At the a learned potential, which relaxed it where DFT didn't level, zirconium chromium boride (ZrCrB$_{2}$) (Pnma, #62) shows a volume, as a learned potential alone relaxes it of 10.80 Å³ per atom, a formation energy, as a learned potential alone relaxes it of -0.620 eV per atom and an energy above rivals, as a learned potential alone relaxes it of 189 meV per atom.
According to DD-r2SCANH with spin-orbit coupling, tetragonal Ag$_{2}$CdI$_{4}$ (I$\bar{4}$2m, #121) has an excess of the least direct gap over the band gap by DD-r2SCANH of 0.00 eV.
At the r²SCAN level, Heusler MgNi$_{2}$Sb shows a least plasma energy over polarisations of 5.72 eV, a share of sunlight that a flat surface absorbs of 44 %, a plasmonic quality −ε1/ε2 at 633 nm of 0.00, a reflectance at 633 nm of 55 %, a transmittance of daylight through a film 10 nm thick of 18 % and a contrast of the reflectance between polarisations at 633 nm of 0 points.
According to LDA, lithium chromium iodide (Li$_{2}$CrI$_{6}$) (C2/m, #12) has a depth of absorption at 30.4 nm by TDDFT of 291.5 nm, a depth of absorption at 58.4 nm by TDDFT of 27.1 nm, a reflectance at 30.4 nm by TDDFT of 0.04 %, a reflectance at 58.4 nm by TDDFT of 4.1 % and a depth of absorption at 30.4 nm over that at 58.4 nm of 10.8.